Calculated properties

Calculations on Sc₂Fe (space group I4/mmm, No. 139) with r²SCAN yield a stiffness coefficient c12 of 15.4 GPa.
Calculations on CsCrP₂S₇ (space group C2, No. 5) (evaluated at temperature T = 600 K) with r²SCAN yield a frequency at 50% cumulative lattice thermal conductivity of 61 1/cm and a frequency at 90% cumulative lattice thermal conductivity of 254 1/cm.